Formula & System & Method & Remark & Core-level Zn 2p3/2 binding energy (from the vacuum level of the adsorbate-free surface, calibrated to one measured line) [eV] \\
\hline
wurtzite ZnO(10-10) fluorinated to 11.9 F/nm² & surface Zn atom (bonded to O and 2 F, and to F of the adsorbate; 0.8 Å below the adsorbate-free surface's top heavy atom) beside reacted F2 (split into 2 × F (on Zn)), at a coverage of 0.75/nm² & HSE06 ΔSCF on r2SCAN+rVV10 geometries & its lab check passed, but had no case like this; the surface is metastable, as it has a lower form; its calibration, in a metal, may not carry over; other products may be lower & 1028.58 \\